{"formula": "Zr3O3N2", "sg": "P-1", "xc": "r²SCAN", "volume [Å³ per atom]": 14.2}